DFT results

MgCuO₂ (P4mm, tetragonal), lattice fixed to that of MgSnO₂ by revPBE+D3(BJ) (remark: doubtful) → D(E) averaged from about 0.2 eV below to about 0.2 eV above EF 0.196 states/eV per atom
RuNi₃Si₈ (Cmmm, orthorhombic), under biaxial strain of -1% in the (001) plane by GGA-PBEsol → lattice parameter along the a axis 7.662 Å, b-axis lattice constant 10.75 Å, unit cell dimension c 3.878 Å, crystallographic density Dx 5.215 g/cm^3, mean nearest-neighbour distance 2.335 Å, smallest first-neighbour distance of ruthenium 2.382 Å
Sr₂YInTe₅ (Cmc2₁, orthorhombic) by PET-OMAD-S (machine-learned potential) (remark: without LO-TO splitting) → highest phonon wavenumber at q = 0 (without LO–TO splitting) 203 cm-1
Rb₂Ca₂Cl₅Br (Cmmm, orthorhombic), lattice fixed to that of Cs₂Ca₂Cl₅Br by LDA (VWN) (remark: doubtful) → hole effective mass (harmonic mean over directions) 1.564 m_e